Task: estimate the ωB97X-D3(BJ) result for gaseous SnCl3(OSiH3) (name: trichloro(siloxo)tin).
Answer: stockholder (Hirshfeld) charge on Sn 0.65 e, q_Hirshfeld per Cl atom -0.14 e and Hirshfeld charge on the siloxo ligand -0.24 e

Task: estimate the r2SCAN-D4//ωB97X-D3(BJ) result for the reaction Ru(CO)4(N2)(g) + e⁻ → Ru(CO)3(N2)⁻(g) + CO(g) (remark: not checked against measurements).
Answer: reaction threshold energy from thermochemistry at 0 K -0.54 eV

Task: estimate the PBE0-D3(BJ) result for the gas-phase reaction Ge(OiPr)2 → Ge(OH)(OiPr) + propene (remark: not checked against measurements).
Answer: ΔH^‡(298 K), single step 246.1 kJ mol⁻¹ and one-step entropy change on activation at 298 K and 1 bar 6 J/(mol K)

Task: estimate the r2SCAN+rVV10//rev-vdW-DF2 result for the elementary step CH3OH* + Br* → CH3O* + HBr* on Mo(321) (remark: not checked against measurements).
Answer: Δ_rE for separately adsorbed species 1.12 eV

Q: What does r2SCAN-D4//ωB97X-D3(BJ) give for the gas-phase dissociative electron attachment e⁻ + In(CH2SiMe3)Cl2 → In(CH2SiMe3)Cl + Cl⁻ (remark: not checked against measurements)?
A: The reaction threshold energy from thermochemistry at 0 K is 0.28 eV.

Task: estimate the GGA-PBEsol result for O atoms randomly occupying interstitial sites in PtSi in No. 62 (c = 12.0/100 per lattice site) (remark: the perfect host distorts too; part may come from the host's own distortion; the lattice partly rebuilt itself on relaxing; a cell changed shape, which a film might not allow; not fully relaxed).
Answer: root-mean-square displacement of atoms from their ideal lattice positions 0.64 Å, largest principal strain against the perfect crystal at equal volume (in any cell, uncertain by up to 2 points) 6.5 %, average interstitial–Si coordination number 2.1 and average interstitial–Pt coordination number 0.2

Task: estimate the ωB97M-V//ωB97X-D3(BJ) result for gaseous FeH(CO) (name: carbonylhydridoiron) (remark: spin-contaminated).
Answer: Fe(3d) character of the attached electron's orbital at the anion's equilibrium geometry 58 %, Fe(4s) character of the attached electron's orbital at the anion's equilibrium geometry 37 % and RMS radius of the excess-electron orbital in the relaxed anion 1.6 Å

Q: What does HSE06 on r2SCAN geometries give for an O atom (bonded to 1 In, 2 Ga and 1 Zn; 2.70 Å from the defect) at an O vacancy holding one H (charge +1; as H on metal; the missing O was bonded to 1 In and 2 Ga; nearest metals Ga at 1.9 Å, Ga at 1.9 Å, In at 2.7 Å, Zn at 3.4 Å and In at 3.5 Å) in a-InGaZnO (In:Ga:Zn = 1:3:2) (remark: such values missed their lab check; a learned potential made the glass)?
A: The ¹⁷O C_Q is -3.70 MHz.

Task: estimate the ωB97M-V/SMD//B3LYP-D4 result for water-induced Si–O bond rupture in the HSQ model compound SiH3–OSiH3 in aqueous media (3 additional explicit water molecules, pure water, associative mechanism) (remark: this method missed its lab check).
Answer: ΔE‡_elec(gas) contribution to ΔG‡ (25 °C) 81.6 kJ mol⁻¹, continuum solvation contribution to the Gibbs energy of activation at 25 °C -39.6 kJ mol⁻¹, ZPE correction to the activation free energy at 25 °C 3.3 kJ mol⁻¹, thermal enthalpy contribution to ΔG‡ at 25 °C -2.8 kJ mol⁻¹ and entropic contribution (−TΔS‡) to the Gibbs free energy of activation at 25 °C 45.7 kJ mol⁻¹

Q: What does rev-vdW-DF2 give for the reaction CH2* → CH* + H* on W(110) (remark: this method missed its lab check)?
A: The reaction barrier measured from the adsorbed reactant is 0.18 eV.

Q: What does RPBE//rev-vdW-DF2 give for the reaction CH3C(CH2)CH3* → CH3C(CH2)CH2* + H* on Al/Sc-terminated Al3Sc(111)?
A: The reaction barrier measured from the adsorbed reactant is 0.84 eV and the TS energy vs. gas-phase reactant is 0.91 eV.

Q: What does r2SCAN+rVV10 give for dicarbonyl(cyclopentadienyl)cobalt adsorbed on bare TiN(100) (1.16 nm² cell) (remark: not checked against measurements; the adsorbed molecule has a nearly broken bond)?
A: The adsorption energy for molecular (undissociated) adsorption, negative if favourable is -2.20 eV.

Q: What does transition-state theory on HSE06-D3(BJ)//r2SCAN+rVV10 with a ωB97M-V cluster correction give for the reaction Ge-H* + MoO2Cl2 → Ge-MoO2Cl* + HCl (ligand exchange on a hydrogen-ended surface) on Ge(100)-(2×1):H, one H per surface dimer atom (1.28 nm² slab cell) (remark: not checked against measurements)?
A: The log10 k_ads→TS (k in s⁻¹) at 300 °C is 1.9 and the log10 k_ads→TS (k in s⁻¹) at 400 °C is 3.6.

Task: estimate the r2SCAN ΔSCF result for a Ga atom (with a share of the trapped electrons; neighbours O at 1.84, 1.85 and 1.89 Å; nearest metal Zn at 2.57 Å; 1.68 Å from the defect) at an O vacancy (charge 0; the missing O was bonded to 1 In, 1 Ga and 1 Zn; nearest metals Zn at 1.4 Å, Ga at 1.7 Å, In at 1.9 Å, Zn at 2.8 Å and Zn at 3.4 Å) in a-InGaZnO4 at a low density of 5.53 g/cm³ (remark: not checked against measurements; a learned potential made the glass).
Answer: ΔE_B(Ga 2p) with respect to the pristine-film Ga average -0.50 eV

Task: estimate the HSE result for Mg on the Si site next to N on the O site (Mg_{Si}–N_{O}) in quartz (SiO2) in No. 154 (charge +1, spin 1, about C1 symmetry, nucleus: Mg with 4 O at 1.84 to 2.19 Å, part of the defect, 3.49 Å from the atom with the most spin) (remark: the isotropic part lacks core polarization).
Answer: smallest-magnitude principal value of the ²⁵Mg hyperfine tensor -0.11 MHz, ²⁵Mg HFC principal component A_ii (middle in magnitude) 0.20 MHz and ²⁵Mg principal hyperfine coupling constant of largest magnitude 0.21 MHz

Q: What does r2SCAN+rVV10 give for polar orthorhombic (Pca21) HfO2 with Y on 6.25% of the cation sites and Nb on 6.25% of the cation sites ((001) layer biaxially strained by 0%, one Hf28Y2Nb2O64 quasirandom cell, no configurational averaging) (remark: not checked against measurements)?
A: The mean static k value at fixed strain is 22.2, the out-of-plane static relative permittivity of the film, strain-clamped is 22.6, the average high-frequency dielectric constant ε_∞ is 4.81, the static relative permittivity ε_r along the long axis a at constant strain is 19.7, the ε_b at fixed strain (static) is 24.2 and the clamped static relative permittivity along the polar axis c is 22.6.

Q: What does optB88-vdW//rev-vdW-DF2 give for Al(CH3CH(CH2)CH3)3* → Al(CH3CH(CH2)CH3)2* + CH3CH(CH2)CH3* on the Al/Ni-terminated NiAl(110) surface (remark: this method puts whole depositions too far uphill)?
A: The Δ_rE for separately adsorbed species is -0.25 eV.

Task: estimate the transition-state theory on optB88-vdW//r2SCAN+rVV10 result for the reaction C3H7Cl2Si* + H2O → C3H8Cl2OSi + H* at a full inhibitor layer of trichloro(propyl)silane (bound by Si(nPr)Cl3 + H* → SiC3H7Cl2* + HCl; 2.6 per nm²) on amorphous Si3N4 with 4.3 NH2 and 4.3 NH per nm² (1.16 nm² cell, gas at 10 Pa) (remark: r2SCAN+rVV10 missed its lab check on layers' densities and losses; a higher saddle may lie on the way; its edge-sharing tetrahedra may be unusually reactive; one patch of a glass that a learned potential made; the slab has a lower form).
Answer: activation energy of the reaction from the adsorbed state, from the local Arrhenius slope at 250 °C 1.07 eV, log10 of the rate constant from the adsorbed state in s⁻¹ at 250 °C 0.8, log10 of the back-reaction rate constant in s⁻¹ at 250 °C -1.6 and log10 of the reactive uptake coefficient at 250 °C -11.8

Q: What does r2SCAN+rVV10//rev-vdW-DF2 give for the reaction SiC* → C* + Si* on Ru/Si-terminated CsCl-type RuSi(110) (remark: the same calculation in rev-vdW-DF2 missed its lab check)?
A: The reaction barrier measured from the adsorbed reactant is 0.53 eV.

Q: What does PBEsol ΔSCF on r2SCAN+rVV10 geometries give for an N atom (bonded to 2 H and N) of gaseous tert-butylhydrazine (tBuNHNH2) (molecule in vacuo)?
A: The N 1s binding energy (referenced to the vacuum level, calibrated to one measured line) is 405.47 eV and the N 1s CLS relative to N coordinated to 3 H in an isolated NH3 molecule is -0.05 eV.

Task: estimate the HSE06 on r2SCAN geometries result for an O atom (bonded to 1 In, 1 Ga and 2 Zn at 1.84 to 2.13 Å) in a-InGaZnO (In:Ga:Zn = 3:1:2) (melt-quench model no. 2, without defects) (remark: such values missed their lab check; a learned potential made the glass).
Answer: ¹⁷O C_Q -2.32 MHz

Q: What does rev-vdW-DF2 give for CHCHCHCHCHC surface species on an MoSi2(112) slab (tetragonal, Si-terminated)?
A: The q_ads (Bader) is -2.30 e, the Δφ on adsorption at 1.24 nm² per adsorbate is -0.35 eV and the highest harmonic wavenumber of the adsorbate is 3067 1/cm.

Task: estimate the r2SCAN+rVV10 result for SiH2(NEt2)2 adsorbed on fluorinated wurtzite ZnO(10-10), with 11.9 F per nm² (coverage 0.50 per nm², reacted: its Si on 1 F, rearranged, and in the adsorbate 1 Si-H bond opened and 1 N-H bond formed, and in the surface 1 Zn-F bond opened and 1 Zn-F bond formed) (remark: not checked against measurements; electrons probably enter the slab's conduction band, so it's sensitive to the cell and method; the surface is metastable, as it has a lower form; other products may be lower).
Answer: E_ads for reactive adsorption from the gas phase (negative if exothermic) -1.68 eV

Q: What does RPBE on rescaled r2SCAN geometries give for the C-N pair (interstitial C and interstitial N) in Ir in Fm-3m (108-site supercell, 3.36 Å apart, sharing 1 host neighbour, C beside 6 Ir, N beside 4 Ir) (remark: not checked against measurements; may not be converged with the cell's size)?
A: The binding energy (positive for attraction) is -0.172 eV.

Task: estimate the r2SCAN+rVV10 result for the reaction Al-O + NH3 → Al-NH2 + H-O of one molecule with one Al-O bond in amorphous Al2O3 (at one 1.77 Å bond picked as typical, with the attacked Al bonded to 4 O, and the leaving O to 3 Al at angles of 115° and 118° to the bond) (remark: barely checked against measurements; a learned potential made the glass; other bonds change too; probably about 0.2 eV too low, to judge by coupled cluster on molecules; the search is unsure in glasses with a metal; includes the molecule's move from another atom, where it may react more easily; the attacked bond doesn't fully break; a higher saddle may lie on the way).
Answer: E_act with respect to the molecule's most favorable state next to the bond 1.38 eV

Task: estimate the r²SCAN result for Al at the Σ7 (0001) twist grain boundary in hcp Ru (area per solute atom of 1.33 nm²) (remark: this method missed its lab check).
Answer: segregation energy at the most stable site, relative to a substitutional site in bulk Ru (negative = favorable segregation) -0.57 eV

Q: What does GGA-PBEsol give for ScZn2 in No. 194 (r2SCAN lattice parameters and atomic positions)?
A: The ballistic conductance per unit area across the (0001) plane is 0.512 ×10¹⁵ S/m², the ballistic conductance per unit area across the (10-10) plane is 0.620 ×10¹⁵ S/m², the ballistic conductance per unit area across the (11-20) plane is 0.621 ×10¹⁵ S/m² and the ballistic conductance per unit area across the (10-11) plane is 0.606 ×10¹⁵ S/m².

Q: What does r2SCAN with a full core hole give for an O atom (neighbours Ga at 1.86 Å (which has 3 O), Ga at 1.89 Å (5 O), Zn at 1.93 Å (4 O); 2.48 Å from the defect) at an O vacancy (charge 0; the missing O was bonded to 2 Ga and 1 Zn; nearest metals Ga at 1.5 Å, Ga at 1.6 Å, Zn at 2.1 Å, Zn at 3.4 Å and Ga at 3.5 Å) in amorphous In-Ga-Zn oxide (In:Ga:Zn = 1:2:1) (1 eV broadening, energy scale calibrated to ZnO's measured peak) (remark: not checked against measurements; a learned potential made the glass)?
A: The O K-edge XANES peak height (absolute cross section, peak 1 of 3) is 0.96 Mb, the O K-edge XANES peak height (absolute cross section, 2nd of 3 peaks) is 0.84 Mb and the O K-edge XAS peak height (absolute cross section, 3rd of 3 peaks) is 0.56 Mb.

Q: What does DFT-LDA give for HfO2:Y (Pca2₁, 6.25% cation-site substitution, 1.56% of O sites vacant for charge balance) ((111) layer biaxially strained by +1%, one Hf30Y2O63 quasirandom cell, no configurational averaging) (remark: not checked against measurements)?
A: The theoretical band-gap energy (counting any defect levels) is 3.41 eV.

Task: estimate the r2SCAN+rVV10 result for Si-doped wurtzite Al0.75Sc0.25N with Si on 6.25% of cation sites and charge-compensating vacancies on 2.08% of cation sites ((0001) layer biaxially strained by +2%, one Al32Sc12Si3N48 quasirandom cell, no configurational averaging).
Answer: mean BEC of N perpendicular to c -2.70 e and average Born effective charge of N along the c axis -2.90 e

Q: What does rev-vdW-DF2 on r2SCAN+rVV10 geometries give for the reaction Si-CH3 + H2O → Si-OH + CH4 of one molecule with one Si-CH3 bond in porous carbon-doped oxide (SiCOH) with a methyl-to-silicon ratio of 2:3 (Si27C18O45H54 supercell) (arithmetic mean across 3 typical bonds) (remark: the same calculation in r2SCAN+rVV10 missed its lab check on reaction energies; the glass is a bond-switching model)?
A: The E_products − E_reactants (free molecule and empty glass as reactants, byproduct removed to the gas phase) is -1.04 eV.

Task: estimate the r2SCAN+rVV10 result for wurtzite-structure ZnO with 16.7% of its cation sites occupied by Mg ((0001) film, -2% biaxial strain, one Zn40Mg8O48 SQS, single-domain) (remark: not checked against measurements).
Answer: piezoelectric tensor component e33 1.12 C/m², piezoelectric tensor component e31 -0.77 C/m², piezoelectric tensor component e15 -0.60 C/m² and e31,f -1.30 C/m²